Calculated properties

With hybrid DFT (HSE06), we obtain for MgLaSn in P4/nmm, no. 129 a density of states within about 0.4 eV of the Fermi level of 0.599 states/eV per atom. With MACE-MPA-0 (machine-learned potential), we obtain for hafnium at the magnesium position (Hf(Mg)) in MgLa2GeO6 in R-3, no. 148 (1/4 substitution) a substitution energy of 0.0 eV. Calculations on sodium at the calcium position (Na(Ca)) in CaFe2Ni3 in P6/mmm, no. 191 (1/6 substitution) with PBEsol+DMFT yield a largest lasting moment of a d shell in the paramagnet of 2.460 μB and a largest instantaneous moment of a d shell of 2.672 μB. Calculations on KMgCl3 in P4/mbm, no. 127 with r2SCAN+rVV10 yield a computed widest gap near the Fermi level of 5.547 eV and a computed gap between filled and empty levels of 5.547 eV. Calculations on a (100) slab of BaMg2As2 in I4/mmm, no. 139 (film thickness 8.6 Å) with HISS+SOC yield a computed band gap of 1.1 eV. Calculations on Ca3AuIn3Ge2 in P-62m, no. 189 with DFT-PBEsol yield a bulk modulus of 60 GPa. Calculations on yttrium at the strontium position (Y(Sr)) in Ba2SrB2O6 in R-3m, no. 166 (1/4 substitution) with DFT (LDA) (remark: doubtful) yield a net spin moment of the cell of 0.398 μB and a largest spin moment on one atom of 0.007 μB. With MACE-MPA-0 (machine-learned potential), we obtain for CdHgZn6Te3Se5 in Cm, no. 8 a volume of 28 Å³ per atom. With DFT (r2SCAN), we obtain for the (010) surface of Co4PdNi in Amm2 (6.4 Å film) a work function of 4.5 eV. Calculations on neutral interstitial oxygen (O(i)) in Ag2AuGaF6 in C2/m, no. 12 (supercell of 30 atoms) with GW (G₀W₀@HSE06) yield a computed widest gap near the Fermi level of 2.589 eV and a computed gap between filled and empty levels of 2.589 eV. Calculations on a (100) slab of TlSbF6 in C2/m, no. 12 (film thickness 7.6 Å) with HSE12s yield an electron affinity of 3.7 eV. Calculations on Ti2Mn2VFeAl2 in P-4m2, no. 115 with DFT-PBEsol (remark: doubtful) yield a volume of 13 Å³ per atom. Calculations on Y3IrO in Cmcm, no. 63 with DFT-PBEsol yield a formation energy of -1.6 eV per atom. Calculations on YSc5N6 in P2/m with DFT-PBEsol yield a mean distance from Sc to its 6 nearest neighbours of 2.260 Å. With DFT-PBEsol, we obtain for Pd substituting for W (site 1 of 2) in monoclinic WO3 in P21/c (1 in 8) (remark: doubtful: the moment doesn't fit the electron count, so bands are partly filled on this k-mesh) a net spin moment of the cell of 1.335 μB and a largest spin moment on one atom of 0.144 μB. Calculations on a (100) slab of Ti2VC3 in I4/mmm, no. 139 (film thickness 9.0 Å) with DFT (r2SCAN) yield a mean distance to the nearest neighbour of 2.050 Å, a distance between the film's outermost nuclei of 7.569 Å and a shortest distance between two atoms of 1.954 Å.